Calculated properties

formula	symmetry	functional	result
AuLaN	#139	DFT (r2SCAN)	electron density-of-states effective mass 1.1 m_e; effective density of states in the conduction band at 300 K 2.9e+19 cm^-3; CB1–CB2 separation 1.34 eV; hole mass 0.35 m_e; mdh* 1.0 m_e; VB effective density of states at 300 K 2.6e+19 cm^-3
ZrHSI	R3m	r²SCAN+rVV10	electron density-of-states effective mass 5.8 m_e; effective density of states in the conduction band at 300 K 3.5e+20 cm^-3; CB1–CB2 separation 0.39 eV; hole mass 1.1 m_e; mdh* 3.1 m_e; VB effective density of states at 300 K 1.4e+20 cm^-3
Pb5Cu2(CO3)(SO4)3(OH)6	#31	r²SCAN+rVV10	electron density-of-states effective mass 10 m_e; effective density of states in the conduction band at 300 K 8.4e+20 cm^-3; E(next same-spin CB) − E(lowest CB) 0.00 eV; hole mass 6.4 m_e; mdh* 6.6 m_e; VB effective density of states at 300 K 4.2e+20 cm^-3
AgSe2Tb	#109	DFT (r2SCAN)	electron density-of-states effective mass 0.23 m_e; effective density of states in the conduction band at 300 K 2.7e+18 cm^-3; CB1–CB2 separation 0.24 eV; hole mass 0.49 m_e; mdh* 1.7 m_e; VB effective density of states at 300 K 5.4e+19 cm^-3
Ba2N4Os	#11	DFT (r2SCAN)	electron density-of-states effective mass 1.9 m_e; effective density of states in the conduction band at 300 K 6.4e+19 cm^-3; CB1–CB2 separation 0.56 eV; hole mass 12 m_e; mdh* 18 m_e; VB effective density of states at 300 K 1.9e+21 cm^-3
La2O6TiZn	#148	DFT (r2SCAN)	electron density-of-states effective mass 14 m_e; effective density of states in the conduction band at 300 K 1.4e+21 cm^-3; CB1–CB2 separation 0.04 eV; hole mass 1.3 m_e; mdh* 4.9 m_e; VB effective density of states at 300 K 2.7e+20 cm^-3
SrBi2PdO6	R3	DFT (r2SCAN)	electron density-of-states effective mass 2.8 m_e; effective density of states in the conduction band at 300 K 1.2e+20 cm^-3; CB1–CB2 separation 0.44 eV; hole mass 4.8 m_e; mdh* 6.7 m_e; VB effective density of states at 300 K 4.4e+20 cm^-3
B2Li2Na2O5	#63	DFT (r2SCAN)	electron density-of-states effective mass 0.59 m_e; effective density of states in the conduction band at 300 K 1.1e+19 cm^-3; CB1–CB2 separation 0.42 eV; hole mass 4.9 m_e; mdh* 7.5 m_e; VB effective density of states at 300 K 5.2e+20 cm^-3